Q: What does HSE06 on r2SCAN geometries give for an In atom (neighbours O at 2.15, 2.21, 2.22 and 2.25 Å; H at 2.09 Å; nearest metal Zn at 2.97 Å; 1.85 Å from the defect) with the most spin in its sphere at an O vacancy holding one H (charge 0; as H on metal; the missing O was bonded to 1 In, 1 Ga and 1 Zn; nearest metals In at 1.9 Å, Zn at 2.0 Å, Ga at 2.3 Å, In at 2.8 Å and In at 3.5 Å) in InGaZnO4 in the amorphous phase (remark: not checked against measurements; a learned potential made the glass; it may ionize in a larger cell; this method's Ga and In couplings were 30 to 70% too small in two measured radicals; the isotropic part lacks core polarization; this form is never the stable one in HSE06)?
A: The isotropic hyperfine interaction with the indium-115 nucleus is 3700 MHz, the weakest principal hyperfine coupling to the indium-115 nucleus is 3638 MHz, the A_mid(¹¹⁵In) (hyperfine principal value of intermediate magnitude) is 3642 MHz and the ¹¹⁵In HFCC (largest-magnitude principal component) is 3820 MHz.